Calculated properties

Crystal	Space group	Method	Computed E<sub>g</sub>^dir [eV]
GaYO<sub>3</sub>	R32, no. 155	TASK	5.205